crystal & symmetry & system & method & density of states within about 0.2 eV of the Fermi level [states/eV per atom] \\
\hline
Ag4 Ca2 Ge3 Sc1 & P-4m2 & on the lattice of Ca2ScPd4Ge3 & SCAN+rVV10 & 0.375 \\